r²SCAN molecular dynamics gives one impact of a neutral 5 eV H atom on bare monoclinic HfO2(-111) (incident along the normal, on a line that passes 0.80 Å from O 1.2 Å below the top and 1.59 Å from Hf 1.2 Å below the top, slab at 0 K, depths below the host's highest atom, negative above it) (remark: one trajectory, not a mean) an instantaneous penetration depth of the projectile at 14.6 fs of 1.42 Å, an instantaneous penetration depth of the projectile at 17.1 fs of 1.79 Å, an instantaneous penetration depth of the projectile at 31.1 fs of 3.63 Å, an instantaneous penetration depth of the projectile at 46.7 fs of 1.86 Å, an instantaneous penetration depth of the projectile at 87.5 fs of 1.39 Å and an instantaneous penetration depth of the projectile at 152.1 fs of 2.93 Å.

r²SCAN molecular dynamics gives one impact of a neutral 25 eV Kr atom on initially bare Si(100), with buckled dimers (p(2×2)), after adding 10.2 Cl per nm² (incident along the normal, on a line that passes 1.55 Å from Cl 0.7 Å below the top and 1.81 Å from Cl 1.9 Å below the top, slab at 0 K, depths below the host's highest atom, negative above it) (remark: one trajectory, not a mean) an instantaneous penetration depth of the projectile at 47.2 fs of 0.37 Å, an instantaneous penetration depth of the projectile at 58.9 fs of 0.96 Å, an instantaneous penetration depth of the projectile at 126.6 fs of 3.13 Å, an instantaneous penetration depth of the projectile at 258.6 fs of 3.11 Å, an instantaneous penetration depth of the projectile at 393.6 fs of 0.58 Å and an instantaneous penetration depth of the projectile at 516.6 fs of -1.95 Å.

r²SCAN molecular dynamics predicts that one impact of a neutral 25 eV Ne atom on reconstructed clean β-Si₃N₄(0001) (normal incidence, aim offset 0.1 Å from the highest Si atom, miss distances 0.10 Å from Si 0.6 Å under the top and 1.66 Å from N at the top, slab 0 K, depth below the host's highest atom, negative above) (remark: one trajectory, not a mean) has an instantaneous penetration depth of the projectile at 35.7 fs of -1.09 Å, an instantaneous penetration depth of the projectile at 45.1 fs of -1.67 Å and an instantaneous penetration depth of the projectile at 54.4 fs of -2.26 Å.

r²SCAN molecular dynamics gives one impact of a neutral 25 eV H atom on reconstructed F-terminated amorphous SiO₂ (normal incidence, impact parameters 0.56 Å to F (1.4 Å deep) and 0.92 Å to Si (2.3 Å deep), slab at 0 K, depth measured from the topmost host atom, positive inward) (remark: one trajectory, not a mean; a learned potential made the glass) an instantaneous penetration depth of the projectile at 68.4 fs of -1.45 Å.

r²SCAN molecular dynamics gives one impact of a neutral 5 eV O atom on clean TiN(100) (polar angle 0°, impact parameter 1.08 Å relative to the outermost N and 1.12 Å relative to Ti 0.2 Å below the top, 0 K, depth referenced to the highest host atom (negative above)) (remark: one trajectory, not a mean) an instantaneous penetration depth of the projectile at 1.1 fs of -2.81 Å, an instantaneous penetration depth of the projectile at 8.7 fs of -2.18 Å, an instantaneous penetration depth of the projectile at 15.5 fs of -1.54 Å, an instantaneous penetration depth of the projectile at 23.1 fs of -0.90 Å, an instantaneous penetration depth of the projectile at 24.1 fs of -0.85 Å and an instantaneous penetration depth of the projectile at 34.8 fs of -0.93 Å.

r²SCAN molecular dynamics gives one impact of a neutral 25 eV F atom on bare Ru(0001) (incident along the normal, on a line that passes 0.77 Å from Ru at the top and 1.30 Å from Ru 2.0 Å below the top, slab at 0 K, depths below the host's highest atom, negative above it) (remark: one trajectory, not a mean) an instantaneous penetration depth of the projectile at 28.3 fs of -1.17 Å, an instantaneous penetration depth of the projectile at 33 fs of -1.50 Å, an instantaneous penetration depth of the projectile at 37.6 fs of -1.85 Å, an instantaneous penetration depth of the projectile at 46.8 fs of -2.51 Å and an instantaneous penetration depth of the projectile at 51.6 fs of -2.81 Å.